Within HSE06, Co₃Ga₂Al in P4/mmm is found to have an average DOS within approximately ±0.4 eV of the Fermi level of 0.329 states/eV per atom.

The (001) facet of Cd₃O₂Cl₂ in P2₁/c (8.9 Å thick film) was studied in r2SCAN, where its electron affinity equals 4.51 eV.

Within PBEsol, InGa₃AsBi₃ in Amm2 is found to have a mean atomic volume of 30.7 Å3/atom.

The (112̄0) facet of SrPdTe in P6̄m2 (4.6 Å thick film) was studied in r2SCAN, where its ionization energy equals 4.03 eV.

Within LDA, Si substituting for Se in Cu2ZnSnSe4 in I-42m (1 in 16) (remark: doubtful: it includes the strain energy of another functional's geometry) is found to have a substitutional energy of 2.06 eV.

A tin-for-indium substitution in Ag₅In in R3m (1/4 substitution) was studied in r2SCAN, where its lattice parameter along the a axis equals 3.003 Å, its c lattice constant equals 42.55 Å, its mean dopant-site bond length (CN = 12) equals 3.022 Å and its ΔV_atom/V_atom equals 0.725 %.

MnPt₄Fe₂Co₃ in P2/m was studied in PBEsol+DMFT, where its largest paramagnetic-state d-shell local moment at long times equals 3.456 μ_B and its largest instantaneous d-shell magnetic moment equals 3.649 μ_B.

The (010) facet of Ti₃In₂Se₆ in C2/m (5.3 Å thick film) was studied in HSE06, where its calculated band gap equals 0.86 eV.

Within optB88-vdW, Pb substituting for Sn in Ca2SnGeTe4 in P2/m (1 in 4) (remark: doubtful: it includes the strain energy of another functional's geometry) is found to have a substitutional energy of -0.26 eV.

Ba₂CrO₃F in P4/nmm was studied in r2SCAN, where its mean atomic volume equals 15.6 Å3/atom.

Within HISS, PdAuAgIn₂ in P3m1 is found to have a mean atomic volume of 20.0 Å3/atom.

The (10-10) surface of Zr3Mn3Ge2Si in P-62m (5.7 Å film) was studied in PBEsol (remark: doubtful), where its average DOS within approximately ±0.2 eV of the Fermi level equals 0.840 states/eV per atom.

Sb substituting for Zn (next to 1 Se and 3 Te) in MgZn3Se2Te2 in P3m1 (1 in 12) was studied in r2SCAN+rVV10, where its substitutional energy equals 2.90 eV.

Within PBEsol, Ni substituting for Zn in CoPtZn2 in P4/mmm (1 in 16) is found to have an average DOS within approximately ±0.4 eV of the Fermi level of 0.859 states/eV per atom, a spin polarization near EF of -61.17 %, a total magnetic moment per cell of 8.244 μ_B and a largest on-site spin moment of 1.109 μ_B.

The (001) facet of alpha-LiAlSi₂O₆ (7.4 Å thick film) was studied in HISS, where its calculated band gap equals 5.87 eV.

A neutral vacancy on the hafnium sublattice (next to 6 N) in CrHfCN in P3m1 (48 atoms per supercell, pure elements as reference) was studied in r2SCAN+rVV10 (remark: doubtful: it includes the strain energy of another functional's geometry), where its ΔEf equals 6.56 eV.

Within MACE-MPA-0 (machine-learned potential), CaCdNb₄O₁₂ in C2/m is found to have a ΔHf of -2.66 eV per atom.

A neutral vacancy on the tin sublattice (site 1 of 3) in SrNb₆Sn₆ in P6/mmm (26-atom supercell) was studied in PBEsol, where its average DOS within approximately ±0.4 eV of the Fermi level equals 0.763 states/eV per atom.

Within PBEsol, Sc3InAl4N8 in Pm is found to have a bulk modulus K of 167 GPa.

Within r2SCAN, a neutral hafnium-on-palladium antisite in ScHfIrPd in F4̄3m (32 atoms per supercell, pure elements as reference) is found to have a ΔEf of 2.87 eV.

Within PBEsol, AgCdPS₄ in C2 (remark: doubtful) is found to have a directionally averaged hole effective mass (harmonic mean) of 0.742 m_e.

The (001) surface of Pd2Te in I4/mmm (12.3 Å film) was studied in PBEsol, where its specific surface energy equals 1.35 J/m^2.

Within r2SCAN, the (010) facet of PbCdOCl₂ in P2₁/c (18.1 Å thick film) is found to have an ionization energy of 7.20 eV.

Within r2SCANh, Cs₃LaI₆ in P4₂/m is found to have a calculated widest band gap in the vicinity of the Fermi level of 4.431 eV and a calculated electronic gap between occupied and empty levels of 4.431 eV.